First-principles data

1. amorphous InGaZnO4 (cooled at 3 K/ps), O atom (bonded to 1 In, 1 Ga and 2 Zn; 2.78 Å from the defect) at an O vacancy holding one H (charge -1; as H on metal; the missing O was bonded to 3 Ga; nearest metals Ga at 1.9 Å, Ga at 2.4 Å, Ga at 2.5 Å, Ga at 2.7 Å and Zn at 3.4 Å): r2SCAN meta-GGA (remark: such values missed their lab check; a learned potential made the glass; it may ionize in a larger cell; metals trap two of the electrons, and in HSE06 such forms are almost never as stable as charge +1) ¹⁷O QCC (C_Q) -3.77 MHz, η (EFG) 0.42